Simulation summary

Crystal, Space group, Case, Method, Computed band gap [eV]
Ge2Sc2Se5, P-3m1, on the lattice of Ge2Ga2Se5, rev-vdW-DF2, 0.72